Calculated properties

amorphous In-Zn oxide (In:Zn = 1:3), O atom (bonded to 4 Zn at 1.87 to 2.40 Å), defect-free, quenched sample 4 by LAK on r2SCAN geometries (remark: such values missed their lab check; a learned potential made the glass; the sign means little, as η is near 1) => oxygen-17 quadrupolar coupling C_Q -2.51 MHz